three-coordinate F in the HfO₂ layer of a HfO₂ (2 nm)/SiO₂ (1.205 nm) gate stack with an interface dipole of +0.4 V was studied in VASP (HSE06 single points, Freysoldt), where its Eb equals 0.000 eV, its log10 ΔVT [mV] equals -0.820, its log10 gate leakage (A/cm^2) equals -3.26 and its random telegraph noise as log₁₀(RTN/µV) equals 1.94.